Computed values

Q: What does MACE-MPA-0 (machine-learned potential) give for monoclinic CoRu3 (#12)?
A: The enthalpy of formation is 0.16 eV per atom.

Task: estimate the DFT-r2SCAN result for rhombohedral Ba3Ta2O8 (#166).
Answer: enthalpy of formation -3.23 eV per atom

Q: What does rev-vdW-DF2 give for monoclinic Hf2S3Te (#6) (remark: doubtful: it includes the strain energy of another functional's geometry)?
A: The enthalpy of formation is -1.48 eV per atom.

Q: What does SCAN give for cubic Ni4InSn7 (#215)?
A: The enthalpy of formation is -0.20 eV per atom.

Q: What does optB88-vdW give for rhombohedral HgIn4Sb4S (#160) (remark: doubtful: it includes the strain energy of another functional's geometry)?
A: The enthalpy of formation is -0.14 eV per atom.

Task: estimate the DFT-r2SCAN result for triclinic Zn2Cd2SSe2Te (#1).
Answer: enthalpy of formation -0.75 eV per atom

Q: What does DFT (LDA) give for monoclinic BaAuO2 (#12)?
A: The enthalpy of formation is -1.71 eV per atom.

Q: What does DFT-PBEsol give for trigonal Li2GeSTe2 (#156)?
A: The enthalpy of formation is -0.54 eV per atom.

Task: estimate the SevenNet-l3i5+D3(BJ) (machine-learned potential) result for triclinic ZrTiS4Br3Cl (#1).
Answer: enthalpy of formation -1.29 eV per atom

Task: estimate the DFT-PBEsol result for rhombohedral In7AsSb6 (#160).
Answer: enthalpy of formation -0.08 eV per atom

Q: What does DFT (LDA) give for monoclinic BiSbTe2S (#10)?
A: The enthalpy of formation is -0.26 eV per atom.

Task: estimate the DFT-r2SCAN result for rhombohedral CaLa2TiO6 (#146) (remark: doubtful).
Answer: enthalpy of formation -3.56 eV per atom

Q: What does DFT-HSE06 give for tetragonal CoNiIr4 (#123) (remark: doubtful)?
A: The enthalpy of formation is -0.02 eV per atom.

Task: estimate the MACE-MPA-0+D3(BJ) (machine-learned potential) result for MgSnO3 (Cmcm).
Answer: enthalpy of formation -2.21 eV per atom

Task: estimate the DFT-PBEsol result for cubic AgGa7 (#225).
Answer: enthalpy of formation 0.02 eV per atom

Task: estimate the DFT-HSE06 result for orthorhombic YScGe2 (#38) (remark: doubtful: it includes the strain energy of another functional's geometry).
Answer: enthalpy of formation -0.92 eV per atom